DFT results

wurtzite GaN, complex formed by Sc incorporated on the Ga sublattice and Li incorporated on the Ga sublattice (Sc_Ga–Li_Ga), charge -2, Cs symmetry, local vibrational mode: the 2nd highest of 9, mostly of atoms other than the defect's Li; r2SCAN meta-GGA (remark: may lie within the host's longitudinal optical band); fraction of the mode's kinetic energy on one N atom 2.03 Å from the defect Li atom 0.43; fraction of the mode's kinetic energy on an N atom 2.01 Å from the defect's Li (larger fraction of 2 such atoms) 0.09; mode kinetic energy fraction on N at 2.01 Å from the defect Li atom (lower value of 2 such neighbors) 0.08; fraction of the mode's kinetic energy on one N atom 2.05 Å from the defect Li atom 0.08
zinc-blende InP (F-43m), complex formed by O incorporated on the P sublattice and O incorporated on the P sublattice (O_P–O_P), charge +2, C2v symmetry, local vibrational mode: the 3rd highest of 6, shared by the defect's O and O; r2SCAN meta-GGA (remark: the structure may be metastable in r2SCAN); fractional contribution to the mode's kinetic energy from the defect's other oxygen atom 0.46; mode kinetic energy fraction on one of the two defect O atoms 0.45; fraction of the mode's kinetic energy on one In atom 2.19 Å from the defect O atom 0.03; displacement angle θ relative to ⟨111⟩ (other O of the two in the defect) 18 deg